Computed values

Formula  Symmetry  Functional  Result
monoclinic As2S2Se  P2_1/c  r²SCAN+rVV10  electron mass (at 12° from the normal to the bc plane) 0.30 m_e; electron mass (at 12° from c) 1.1 m_e; electron mass (along b) 1.2 m_e
tetragonal Ge2MnRhY  I-4m2  DFT-r2SCAN  shear modulus 65.1 GPa; Young's modulus 165 GPa; Poisson ratio 0.27; density 7.43 g/cm³; hydrostatic bulk modulus 121 GPa; universal anisotropy index 0.04
hexagonal CSi3Sm5  P6_3/mcm  DFT-r2SCAN  field gradient Vzz (Si) 4.01 ×10²¹ V/m²; field gradient's asymmetry (Si) 0.18; field gradient Vzz (C) -1.26 ×10²¹ V/m²; field gradient's asymmetry (C) 0.00
BaCo2(PO4)2  R-3  r²SCAN+U  mean spins with what they induce (Co) 3 μB
trigonal O2Pr2Se  P-3m1  DFT-r2SCAN  distance to the next valence band 0.00 eV
MnBe2  P63/mmc  DFT-r2SCAN  nearest neighbours (Be–Be) 2.13 Å; nearest neighbours (Mn–Be) 2.51 Å
tetragonal Ba2Ga3Pt4Sc  P-4m2  DFT-r2SCAN  width of hyperbolic range 0.00 eV; mean interband ε2 from 800 to 2500 nm 38
tetragonal CaGa5  I4/mmm  DFT-r2SCAN  permittivity at 633 nm (ε1) 0.05; permittivity at 633 nm (ε2) 29